| Formula | Space group | System | Theory | Remark | Result |
|---|---|---|---|---|---|
| SiHI2/WSi2(112) adsorption system (tetragonal phase, Si-terminated, 14.5 Si/nm² preadsorbed) | - | 1.24 nm² of surface per periodic cell | r2SCAN+rVV10//rev-vdW-DF2 | the same calculation in rev-vdW-DF2 missed its lab check on clean surfaces; an adsorbed state may be short-lived; the search may have missed a lower arrangement of the layer | formation energy (against HI(g), SiH4(g) and H2(g)) -2.86 eV; change in adsorption energy from the clean surface (positive if weaker) -0.02 eV |
| Si vacancy near the interface of nitrided SiO2 on Si0.75Ge0.25(110) strained to Si | - | 2.7 Å deep in Si0.75Ge0.25 from interface 1, site coordinated by 2 Ge and 2 Si | HISS | one site in one model; one charge is only metastable; a nearby site is lower; a lower state of another sort isn't counted; includes a wider rearrangement of the stack; its rebonding leaves an atom further out short of a bond; not converged with the cell's size; the same calculation in HSE06 missed its lab check | transition level above valence band of Si0.75Ge0.25 (+2/+1) -0.21 eV |
| Ga-doped ZnTe (F-43m, 5.6×10²⁰ cm⁻³, 3.12% of Zn sites substituted) | - | ordered array of neutral impurities with -43m local symmetry, at the pure host's r2SCAN+rVV10 lattice parameters | r2SCAN | not checked against measurements | mean nearest-neighbor distance of Ga 2.759 Å; displacement of Ga from the lattice site 0.00 Å; magnetic moment per dopant 0.93 μB; mean nearest-neighbor distance of the replaced atom in the undoped host 2.633 Å |
| TaN | P-6m2 | suspended (0001)-oriented film, 0.72 nm in thickness,, 5 atomic planes, Ta termination on each side, ordered F adsorption on the top surface at 6.7 atoms nm⁻² | RPBE on rescaled r2SCAN geometries | functionals differ widely on its moments | density of states at the Fermi level (per atom of the conductor) 0.353 states/(eV atom) |